Calculated properties

DD-PBE0 on HSE06 geometries predicts that Si_Y-N_O in cubic Y2O3 (space group Ia-3) (q = -1, S = 1/2, 6-fold coordinated Y site with a mean O–Y distance of 2.28 Å, approximate C1 symmetry) (remark: this charge is never the stable one) has a total net spin on nitrogen atoms of 0.00 electrons, a total net spin on oxygen atoms of 0.38 electrons, a total net spin on silicon atoms of 0.01 electrons and a total net spin on yttrium atoms of 0.62 electrons.